Calculations on the point defect Cl_F in PdPbF6 in R-3, No. 148 (1/24 substitution) with hybrid DFT (HSE06) yield a substitution energy of 1.57 eV.

Calculations on MgHfNi2Bi2 in I-42d, No. 122 with DFT (r2SCAN) (remark: without LO-TO splitting) yield a highest-frequency Γ mode without LO–TO splitting of 234 cm^-1.

Calculations on the (010) face of RbLiCd3O4 in Cm, No. 8 (3.7-Å-thick slab) with DFT (r2SCAN) yield a CBM depth below vacuum of 1.85 eV.

Calculations on V7Fe6 in R-3m with DFT (r2SCAN) (remark: doubtful) yield a bulk modulus B0 of 180 GPa.

Calculations on the point defect Hf_Zr (12-fold site) in Zr3Cu4Si4 in C2/m, No. 12 (1/9 substitution) with DFT (r2SCAN) yield a substitution energy of 0.28 eV.

With HSE06+D3, we obtain for ordered Hf0.6Zr0.2Ti0.2Se2 in Cm, No. 8 a calculated lowest direct bandgap of 0.961 eV.

With r2SCAN+SOC, we obtain for the point defect Li_i (q = 0) in TaSi3C4 in Amm2, No. 38 (cell size N_atoms = 32) a mean density of states in a window of roughly ±0.4 eV centred on EF of 0.245 states/eV per atom.

Calculations on the (11-20) face of ordered Hg0.75Zn0.25Se0.5Te0.5 in R3m, No. 160 (8.8-Å-thick slab) with HISS yield a CBM depth below vacuum of 4.12 eV.

Calculations on the point defect As_S (site 1 of 2) in SnPtS2Te2 in P3m1, No. 156 (1/8 substitution) with r2SCAN+D3(BJ) yield a mean density of states in a window of roughly ±0.4 eV centred on EF of 0.213 states/eV per atom.

Calculations on ordered Zn0.75Hg0.25S0.25Se0.75 in Pm, No. 6 with DFT (PBEsol) yield an average distance from Zn to its 4 nearest neighbors of 2.430 angstrom.

Calculations on the point defect Va_Fr (q = 0) in FrRbSb3 in Fmmm, No. 69 (cell size N_atoms = 30) with DFT (r2SCAN) yield a calculated largest gap near EF of 0.452 eV and a calculated E_LUMO − E_HOMO of 0.000 eV.

Calculations on the point defect Au_Pd (q = 0) in Zr4PdAu in P4/mmm, No. 123 (cell size N_atoms = 24) with HISS yield a mean density of states in a window of roughly ±0.4 eV centred on EF of 0.492 states/eV per atom.

Calculations on Cu3ScIn2O6 in C2/m, No. 12 with DFT-LDA (remark: doubtful: it includes the strain energy of another functional's geometry) yield an E_mix (ref. CuInO2 and CuScO2, both R-3m) of 24.88 meV per atom.

With DFT (PBEsol), we obtain for the (001) face of Hf2Ti2N3 in C2/m, No. 12 (10.1-Å-thick slab) a surface energy γ of 2.27 J/m2.

Calculations on Ni substituting for Zn in MgZn2Al2 in I4/mmm (1 in 10) with DFT (r2SCAN) yield a substitution energy of -0.64 eV.

Calculations on a sheet of ZrSnTe4 in P2/m (1 layer) with rMS-RPBEl (remark: doubtful: it includes the strain energy of another functional's geometry) yield an enthalpy of formation of -0.51 eV per atom.